First-principles data

With GGA-PBE, we obtain for a neutral cobalt-site vacancy in CoKO₂ (I4̄) (cell size N_atoms = 32) a mean outward shift of the defect site's first shell of neighbours of 0.330 Å and a largest shift of a host atom of 0.426 Å.
With r²SCAN, we obtain for a neutral Sc-on-Y antisite (site 2 of 2) in Y2ScAlO6 (R3) (40-atom cell) a mean outward shift of the defect site's first shell of neighbours of -0.090 Å and a largest shift of a host atom of 0.159 Å.
With GGA-PBEsol, we obtain for a neutral aluminum-site vacancy (site 6 of 6) in Al₆PAs₅ (P3m1) (cell size N_atoms = 48) a mean outward shift of the defect site's first shell of neighbours of -0.114 Å and a largest shift of a host atom of 0.131 Å.
Calculations on a neutral arsenic-site vacancy in CuAu-type In₀.₅Ga₀.₅As (cell size N_atoms = 32) with GGA-PBEsol yield a mean outward shift of the defect site's first shell of neighbours of -0.199 Å and a largest shift of a host atom of 0.574 Å.
Calculations on a neutral phosphorus-site vacancy in B3 AlP (cell size N_atoms = 54) with GGA-PBE yield a mean outward shift of the defect site's first shell of neighbours of -0.146 Å and a largest shift of a host atom of 0.146 Å.
Calculations on a neutral sulfur-site vacancy (next to 6 Lu) in ScLu₃S₄ (Pm3̄m) (cell size N_atoms = 32) with r²SCAN yield a mean outward shift of the defect site's first shell of neighbours of -0.076 Å and a largest shift of a host atom of 0.076 Å.
Calculations on a neutral N vacancy (next to 3 Ge) in Si3Ge3N8 (R3) (28-atom cell) with GGA-PBEsol yield a mean outward shift of the defect site's first shell of neighbours of -0.136 Å and a largest shift of a host atom of 0.137 Å.
With GGA-PBE, we obtain for a neutral zirconium-site vacancy in ZrHf₂CN₂ (I4/mmm) (cell size N_atoms = 30) a mean outward shift of the defect site's first shell of neighbours of 0.061 Å and a largest shift of a host atom of 0.093 Å.
Calculations on neutral selenium on the tungsten site in MoWSe₂Te₂ (P3m1) (cell size N_atoms = 24) with rev-vdW-DF2 yield a mean outward shift of the defect site's first shell of neighbours of 0.204 Å and a largest shift of a host atom of 0.591 Å.
With GGA-PBEsol, we obtain for neutral platinum on the nickel site (site 3 of 3) in Ni₃PtSi₄ (Pm) (cell size N_atoms = 32) a mean outward shift of the defect site's first shell of neighbours of 0.068 Å and a largest shift of a host atom of 0.114 Å.
Calculations on a neutral Ru vacancy in RuRhAl2 (P4/mmm) (32-atom cell) with GGA-PBEsol yield a mean outward shift of the defect site's first shell of neighbours of -0.008 Å and a largest shift of a host atom of 0.019 Å.
Calculations on a neutral O vacancy (site 3 of 4) in HfSn2GeO8 (Cmm2) (24-atom cell) with GGA-PBE yield a mean outward shift of the defect site's first shell of neighbours of -0.152 Å and a largest shift of a host atom of 0.649 Å.
Calculations on a neutral arsenic-site vacancy (site 1 of 2) in Pd₄SrBaAs₄ (C2/m) (cell size N_atoms = 30) with GGA-PBE yield a mean outward shift of the defect site's first shell of neighbours of 0.423 Å and a largest shift of a host atom of 0.586 Å.
With GGA-PBEsol, we obtain for a neutral Zn-on-Te antisite in Zn2SeTe (P3m1) (36-atom cell) a mean outward shift of the defect site's first shell of neighbours of -0.143 Å and a largest shift of a host atom of 0.724 Å.
With GGA-PBE, we obtain for a neutral Pd vacancy in FeCoPd (I4mm) (27-atom cell) a mean outward shift of the defect site's first shell of neighbours of -0.026 Å and a largest shift of a host atom of 0.047 Å.
With GGA-PBE, we obtain for a neutral tin-site vacancy in Sn₃TiS₈ (R3̄m) (cell size N_atoms = 24) a mean outward shift of the defect site's first shell of neighbours of -0.149 Å and a largest shift of a host atom of 0.896 Å.